Computed values

Formula & Case & Method & Minimum bond length from adsorbed-species oxygen to surface rhodium [Å] & Internal O-H bond length of the adsorbate [Å] \\
\hline
OH on Rh(111) with 11.9 preadsorbed F atoms per nm² & 1.01 nm² cell & rev-vdW-DF2 & 2.02 & 1.03 \\